Simulation summary

HSEsol+SOC predicts that LaRhTe (#216) (on the lattice of ScRhTe) has a calculated smallest direct gap of 1.400 eV.

M05-2X gives CsRbK2ZnSb2 (#160) (on the lattice of CsRbK2ZnAs2) a calculated smallest direct gap of 3.585 eV.

r²SCAN gives PbZnSeTe (#9) (remark: doubtful: this method may have relaxed the cell to another structure than the given one) a calculated smallest direct gap of 1.639 eV.

HSE predicts that Mg3Zn3S2Te3Se (#8) (+2% uniaxial strain along [010], other dimensions held) has a calculated smallest direct gap of 2.465 eV.

DD-RSH-CAM gives ordered AlP0.8As0.2 (#119) (at 3 GPa) a calculated smallest direct gap of 2.487 eV.

r²SCAN gives Li2ScTlS2Se2 (#1) a calculated smallest direct gap of 2.166 eV.

HSE06@PBE gives Rb2NaAlF6 (#225) (on the lattice of K2NaAlF6) a calculated smallest direct gap of 10.02 eV.

r2SCAN50 gives Ga2Al2BAs5 (#160) (+1% biaxial strain in the (10-10) plane) a calculated smallest direct gap of 3.006 eV, an energy relative to the unstrained cell of 2.559 meV/atom and a mean in-plane stress, positive in tension of 1.976 GPa.